Simulation summary

According to r²SCAN, H trapped at a vacancy in W (Pm-3n) (energetically most favorable W site, H adjacent to 4 W) has an interstitial H–vacancy binding energy without zero-point correction (positive = attractive) of 0.92 eV and an E<sub>b</sub> of interstitial H to the vacancy (with ZPE, E<sub>b</sub> > 0 for attraction) of 1.01 eV. At the ωB97M-V//ωB97X-D3(BJ) level, the vapor-phase elimination of atomic Cl from TaCl<sub>2</sub>I to give TaClI (remark: not checked against measurements; a ground state's spin is unsure) shows a bond cleavage energy at 0 K of 4.87 eV.